Simulation summary

Formula & Symmetry & Method & Heat of formation [eV/atom] \\
\hline
tetragonal AuPt4Pd5 & P4/mmm, No. 123 & r2SCAN meta-GGA & -0.04 \\
Na3La2PuTe6 & C2/m & r²SCAN+rVV10 & -1.55 \\
cubic GaRhFeTa & F-43m, No. 216 & r2SCAN meta-GGA & -0.43 \\
monoclinic PuAcN3 & C2/m, No. 12 & r2SCAN meta-GGA & -1.30 \\